Calculated properties

Task: estimate the r²SCAN result for monoclinic AlGa₂As₃ [#9] (remark: doubtful: it includes the strain energy of another functional's geometry).
Answer: energy relative to the Imm2 order -0.013 meV/atom

Task: estimate the SevenNet-l3i5 (machine-learned potential) result for orthorhombic ordered Sr₃Sn₀.₅Ge₀.₅O [#51] (Pmma atomic arrangement with 33% mixed pairs).
Answer: energy relative to the Imm2 order 1.049 meV/atom

Q: What does PET-OMat-S (machine-learned potential) give for Ga2AlSb3 [Cc]?
A: The energy relative to the Imm2 order is 0.008 meV/atom.